First-principles data

r2SCAN+rVV10 run on cubic Mg6SbAsN2 [Fm-3m, #225] finished: volume = 16 Å³/atom
DFT-r2SCAN run on monoclinic Fe4Ir3Al intermetallic [P21/m, #11] finished: volume = 13 Å³/atom
r2SCAN+rVV10 run on Y6PtCl10 [P-1] finished: volume = 27 Å³/atom
r2SCAN+rVV10 run on tetragonal KNiGe (potassium nickel germanide) [P4/nmm, #129] finished: volume = 22 Å³/atom
r2SCAN+U+rVV10 run on monoclinic TiVO4 (titanium vanadium oxide) [C2/m, #12] finished: volume = 12 Å³/atom
r2SCAN+rVV10 run on LaTaC2 [R-3m] finished: volume = 14 Å³/atom
r2SCAN+rVV10 run on orthorhombic Pd33Se4 (palladium selenide) [Amm2, #38] finished: volume = 16 Å³/atom
DFT-r2SCAN run on monoclinic Na4GeNb2TeO12 [C2/m, #12] finished: volume = 13 Å³/atom
DFT-r2SCAN run on monoclinic NaSr2Ta5O10 (sodium strontium tantalum oxide) [P21/m, #11] finished: volume = 13 Å³/atom
DFT-r2SCAN run on MoRe4C3 [P-6m2] finished: volume = 11 Å³/atom
DFT-HSE06 run on monoclinic Gd7TaV7O29(BO3) [Cm, #8] finished: volume = 13 Å³/atom
DFT-r2SCAN run on hexagonal Hf7Al3B20 (hafnium aluminum boride) [P6/mmm, #191] finished: volume = 10 Å³/atom
DFT-r2SCAN run on orthorhombic KY4Ge5 (potassium yttrium germanide) [Cmcm, #63] finished: volume = 24 Å³/atom
DFT-r2SCAN run on monoclinic TlNbV2O8 (thallium niobium vanadium oxide) [P21/m, #11] finished: volume = 15 Å³/atom
DFT-r2SCAN run on Ni3SiH [P4/mbm] finished: volume = 9 Å³/atom
r2SCAN+rVV10 run on trigonal KBaGaC6 (potassium barium gallium carbide) [P-3m1, #164] finished: volume = 17 Å³/atom
DFT-r2SCAN run on La2Y5Hf6N15 [Cm] finished: volume = 14 Å³/atom
r2SCAN+rVV10 run on orthorhombic LaHfTaO6 (lanthanum hafnium tantalum oxide) [Pna21, #33] finished: volume = 13 Å³/atom
r2SCAN+rVV10 run on trigonal SrTh2SiBiSb [P3m1, #156] finished: volume = 33 Å³/atom
DFT-HSE06 run on trigonal ordered Mg0.125Zn0.875O [P3m1, #156] finished: volume = 12 Å³/atom
r2SCAN+rVV10 run on Mg2InAl3Te4Se4 [P2] finished: volume = 29 Å³/atom
DFT-r2SCAN run on trigonal Co3PtCu2 intermetallic [P-3m1, #164] finished: volume = 12 Å³/atom
HSE06+D3 run on GeSi4 [R3m] finished: volume = 20 Å³/atom
r2SCAN+U run on triclinic Sr3Cu2Mo4O16 (strontium copper molybdenum oxide) [P-1, #2] finished: volume = 15 Å³/atom
r2SCAN+rVV10 run on InGaAs2 [I-42d] finished: volume = 25 Å³/atom
DFT-r2SCAN run on orthorhombic SrCu6In6 intermetallic [Immm, #71] finished: volume = 18 Å³/atom
DFT-r2SCAN run on TiW4C5 [P-6m2] finished: volume = 10 Å³/atom
DFT-r2SCAN run on YBe2 [P6/mmm] finished: volume = 17 Å³/atom
r2SCAN+rVV10 run on monoclinic Sc2ZrTe4 (scandium zirconium telluride) [P21/m, #11] finished: volume = 28 Å³/atom
DFT-r2SCAN run on tetragonal Y3Ir4Pb2 intermetallic [I4/mmm, #139] finished: volume = 21 Å³/atom
DFT-r2SCAN run on tetragonal ThMn7Pt24 intermetallic [P4/mmm, #123] finished: volume = 16 Å³/atom
DFT-r2SCAN run on tetragonal Y5SiS4 [I4/m, #87] finished: volume = 22 Å³/atom